Computed values

Task: estimate the HSE12s result for BC3Fe2 (Fmm2) (remark: doubtful: it relaxed to a cell whose proportions differ from the given one's by over 8%).
Answer: total magnetic moment per atom 1.12 μB per atom